First-principles data

gas-phase dissociation ZnCl(OPh)⁻ → ZnCl + OPh⁻ by ωB97M-V//ωB97X-D3(BJ) (remark: not checked against measurements) -> ΔE of dissociation at 0 K 1.86 eV
splitting of gaseous MnI⁻ into a neutral manganese atom and a singly charged iodine anion by ωB97M-V//ωB97X-D3(BJ) (remark: not checked against measurements) -> ΔE of dissociation at 0 K 0.77 eV
gas-phase dissociation nBuOH⁺ (rearranged) → nPr⁺ (rearranged) + CH2OH, parent molecule: 1-butanol by ωB97M-V//ωB97X-D3(BJ) (remark: not checked against measurements) -> ΔE of dissociation at 0 K 1.29 eV
the gas-phase dissociation InBr3(CO)⁺ → InBr3 + CO⁺ by ωB97M-V//ωB97X-D3(BJ) (remark: not checked against measurements) -> ΔE of dissociation at 0 K 4.64 eV
Zn(GeH3)Cl⁻(g) → Zn(GeH3)(g) + Cl⁻(g) by ωB97M-V//ωB97X-D3(BJ) (remark: not checked against measurements) -> ΔE of dissociation at 0 K 1.65 eV
bond cleavage in gaseous SnF3Cl⁻ yielding SnF2Cl⁻ and a neutral F atom by ωB97M-V//ωB97X-D3(BJ) (remark: not checked against measurements) -> ΔE of dissociation at 0 K 2.95 eV
the gas-phase dissociation WEtF5⁻ → WF5⁻ + C2H5 by ωB97M-V//ωB97X-D3(BJ) (remark: not checked against measurements) -> ΔE of dissociation at 0 K 2.40 eV
gas-phase dissociation SiMe(OMe)⁺ → SiMe + OCH3⁺ (rearranged) by ωB97M-V//ωB97X-D3(BJ) (remark: not checked against measurements) -> ΔE of dissociation at 0 K 3.98 eV
gas-phase dissociation Mg(iPr-amd)2⁺ → Mg(iPr-amd)⁺ + iPr-amd, iPr-amd: N,N'-diisopropylacetamidinato by ωB97M-V//ωB97X-D3(BJ) (remark: not checked against measurements) -> ΔE of dissociation at 0 K 3.42 eV
CF2ClI⁻(g) → CF2Cl(g) + I⁻(g) by ωB97M-V//ωB97X-D3(BJ) (remark: not checked against measurements) -> ΔE of dissociation at 0 K 0.52 eV
gas-phase dissociation InMeCl⁺ → InCl + CH3⁺ by ωB97M-V//ωB97X-D3(BJ) (remark: not checked against measurements) -> ΔE of dissociation at 0 K 3.42 eV
reaction ZrCl4(AsH3)⁺(g) → ZrCl4⁺(g) + AsH3(g) by ωB97M-V//ωB97X-D3(BJ) (remark: not checked against measurements) -> ΔE of dissociation at 0 K 2.03 eV